The reaction GeH3CH3(g) → GeH2CH3* + H* (dissociative adsorption) at two bonded surface atoms (bare Ge and bare Ge) on otherwise H-terminated Ge(110) (1.36 nm² supercell) was studied in HSE06-D3(BJ)//r2SCAN+rVV10 with a ωB97M-V cluster correction (remark: r2SCAN+rVV10 missed its lab check on barriers), where its surface reaction barrier from the adsorbed reactant, E_act equals 0.90 eV, its TS energy vs. separated reactants equals 0.38 eV, its activation energy for the back reaction equals 2.22 eV and its energetic span δE, max(Ej − Ei) with state j after state i equals 0.90 eV.

Within HSE06-D3(BJ)//r2SCAN+rVV10, the etch step (*O)3Si(CH3) + H2O(g) → (*O)3Si(OH) + CH4(g) (H2O replacing CH3) on α-cristobalite SiO2(101) slab terminated by 4.9 single Si–OH groups per nm² of surface (cell area 1.63 nm²) (remark: r2SCAN+rVV10 missed its lab check on barriers) is found to have an E(TS) − E(adsorbed reactants) of 2.44 eV, an ETS (relative to separated reactants) of 1.73 eV and a backward activation energy Ea,b (adsorbed products as reference) of 2.97 eV.

Within HSE06-D3(BJ)//r2SCAN+rVV10, the etch step H2O2(g) → H2O (near the surface, with no covalent bond to it) + O (on a further Si and a further H), with the surface's Si-H parted (the first reaction of H2O2 near the Si-Si back bond of (*Si)Si(OH)3; once the site has reacted with 2 H2O) on hydrogen-terminated silicon (111) with one Si-H bond per top-layer atom (cell area 1.15 nm²) (remark: r2SCAN+rVV10 missed its lab check on barriers; another bond may react more easily) is found to have an E(TS) − E(adsorbed reactants) of 1.08 eV, an ETS (relative to separated reactants) of 0.51 eV and an energy barrier for the reverse reaction of 5.35 eV.

Within rev-vdW-DF2//r2SCAN+rVV10, the reaction O-H* + HfCp(OMe)3 → O-Hf(C5H5)(OMe)2* + MeOH (HfCp(OMe)3 = (cyclopentadienyl)trimethoxohafnium) on hydroxylated ZrO2(-111) in the monoclinic phase, with 4.5 bridging OH/nm² (surface cell area 1.33 nm²) (remark: r2SCAN+rVV10 missed its lab check on barriers; a lower path may exist; includes a rearrangement of the surface) is found to have an ETS − EIS, with the adsorbed state as initial state (IS) of 1.02 eV.